DFT results

At the BEEF-vdW level, rock-salt ScN (Fm-3m) shows a lattice constant a of 4.517 angstrom. When it is measured, a = 4.502 Å (rocksalt).

At the r2SCAN+D3 level, spinel zinc cobaltite shows a lattice constant a of 8.040 angstrom. Experimentally, it has a = 8.047 Å (spinel).